Calculated properties

gas-phase electron-impact dissociative ionization e + ScBr2(NH2) → ScBr(NH2)⁺ + Br + 2e
functional: PBE0-D3(BJ)//ωB97X-D3(BJ)
remark: not checked against measurements
0 K thermochemical limit for the reaction: 11.01 eV

Ru(cyclo[C(CH2)CHCHCHCH])* on Ru(0001)
functional: r²SCAN+rVV10//rev-vdW-DF2
remark: the same calculation in rev-vdW-DF2 missed its lab check
formation energy E_f with respect to solid ruthenium and gaseous CH4 and H2: 6.40 eV